DFT results

We ran scalar-relativistic ωB97M-V on an isolated pair of neutral Cr and Y atoms (lowest electronic state found, relative to the separate atoms) (remark: not checked against measurements) and found that its pair potential V(r) at r = 1.2 Å is 42.17 eV, its pair potential V(r) at r = 1.3 Å is 25.98 eV, its pair potential V(r) at r = 1.4 Å is 15.88 eV, its pair potential V(r) at r = 1.5 Å is 9.572 eV, its pair potential V(r) at r = 1.6 Å is 5.534 eV and its pair potential V(r) at r = 1.8 Å is 1.849 eV. When the isolated neutral Ba–Pt diatomic system (lowest-energy state found, with respect to the isolated atoms) is calculated with scalar-relativistic r2SCAN (remark: not checked against measurements; lacks spin-orbit coupling, which matters here), the pair potential V(r) at r = 1.2 Å is 131.0 eV, the pair potential V(r) at r = 1.3 Å is 81.49 eV, the pair potential V(r) at r = 1.4 Å is 50.07 eV, the pair potential V(r) at r = 1.5 Å is 29.89 eV, the pair potential V(r) at r = 1.6 Å is 16.82 eV and the pair potential V(r) at r = 1.8 Å is 2.920 eV. We ran scalar-relativistic r2SCAN on an isolated pair of neutral P and Fe atoms (lowest electronic state found, relative to the separate atoms) (remark: not checked against measurements) and found that its pair potential V(r) at r = 1.1 Å is 34.40 eV, its pair potential V(r) at r = 1.2 Å is 21.12 eV, its pair potential V(r) at r = 1.3 Å is 12.42 eV, its pair potential V(r) at r = 1.4 Å is 6.617 eV, its pair potential V(r) at r = 1.5 Å is 2.902 eV and its pair potential V(r) at r = 1.6 Å is 0.587 eV. We ran scalar-relativistic r2SCAN on an isolated pair of neutral Ni and Sn atoms (lowest electronic state found, relative to the separate atoms) (remark: not checked against measurements) and found that its pair potential V(r) at r = 1.3 Å is 37.71 eV, its pair potential V(r) at r = 1.4 Å is 23.18 eV, its pair potential V(r) at r = 1.5 Å is 13.81 eV, its pair potential V(r) at r = 1.6 Å is 7.533 eV, its pair potential V(r) at r = 1.8 Å is 0.950 eV and its pair potential V(r) at r = 2 Å is -1.573 eV.